Simulation summary

## breakdown of Ir(CH2CHCH2)(CO)3 already adsorbed on iridium (111) into Ir(CH2CHCH2)(CO)2* and CO*
rev-vdW-DF2 results
remark: it probably has a faster way to split
Ir-O separation at the saddle point for the dissociating bond: 2.81 Å
ν_imag of the transition state (magnitude, slab frozen): 112 cm⁻¹
Bader charge on the adsorbate in the transition state (net): -0.36 e
ΔE_ZPE‡ for the forward reaction: -0.02 eV